DFT results

Q: What does DFT-PBE give for SnSiGe2 (space group #6) (Pm-ordered, unlike-pair fraction 44%)?
A: The cell volume per atom is 25.8 Å³ per atom.

Task: estimate the DFT-PBEsol result for a sheet of Mo2ReS5Se (+1% uniaxial strain along a shortest lattice vector).
Answer: in-plane transverse strain -0.219 %

Q: What does DFT-PBEsol give for Al3GaN4 (space group #156)?
A: The cell volume per atom is 10.7 Å³ per atom.

Task: estimate the DFT-PBE result for 3C-carborundum (remark: doubtful: it includes the strain energy of another functional's geometry).
Answer: E_form -0.27 eV per atom
When it is measured, the formation enthalpy is -62.7 kJ/mol (3C, 298 K).

Task: estimate the DFT-r2SCAN result for W2MoO9 (space group P-3m1) (+2.4% biaxial strain in the (11-20) plane, other dimensions held) (remark: doubtful).
Answer: electron band mass 0.25 m_0

Task: estimate the MACE-MPA-0 (machine-learned potential) result for Ga6PN5 (space group P31m) (+1.5% biaxial strain in the (0001) plane).
Answer: cell volume per atom 13.3 Å³ per atom

Task: estimate the DFT-PBE result for CdZnSeTe (space group #160).
Answer: cell volume per atom 30.0 Å³ per atom

Q: What does DFT-PBE give for Ga3AlAs2Sb2 (space group #8)?
A: The cell volume per atom is 26.8 Å³ per atom.

Q: What does SevenNet-0 (machine-learned potential) give for Ca2HfRuO6 (space group #12)?
A: The lowest zone-centre optic mode frequency (negative when imaginary) is 68.49 cm-1.

Q: What does vdW-DF-cx give for α-lead difluoride (+3.6% biaxial strain parallel to (001))?
A: The theoretical direct band gap is 4.499 eV.
As measured, unstrained PbF2 (CaF2 type, Fm-3m) has a band gap of 5.0 eV (approximate).

Q: What does DFT-PBE give for Ga3AlO6 (space group #8) (uniaxial [001] strain of +0.75%)?
A: The cell volume per atom is 10.7 Å³ per atom.

Task: estimate the DFT-PBE result for LiAgMn2O4 (space group P2/m) (no spin).
Answer: theoretical VBM–CBM gap 0.00 eV

Task: estimate the DFT-PBEsol result for MgAl (space group #227) (remark: doubtful).
Answer: energy relative to the R-3m ordering 11.82 meV per atom

Q: What does DFT-PBEsol give for Ru3Pt (space group Pm-3m)?
A: The second-order elastic constant C44 is 254.7 GPa, the Poisson's ratio (Voigt–Reuss–Hill average) is 0.241, the polycrystalline longitudinal sound velocity is 6.392 km/s, the transverse sound velocity vt of the polycrystalline aggregate is 3.733 km/s and the Debye temperature derived from elastic moduli is 515.1 K.

Q: What does rev-vdW-DF2 give for SnGe3SSe3 (space group #6) (uniaxial [010] strain of +2.4%)?
A: The longest center-to-vertex distance in the Ge coordination polyhedron is 2.635 Å and the strain averaged over the two transverse directions is -0.973 %.

Q: What does GW (G0W0@PBE) give for Pb2HfZrO6 (space group #123)?
A: The theoretical VBM–CBM gap is 2.62 eV.